DFT results

* CaLa2MgIr [P4/mmm]: r²SCAN La quadrupolar coupling constant CQ (absolute value) 31.5 MHz, highest pure quadrupole resonance frequency of lanthanum 6.56 MHz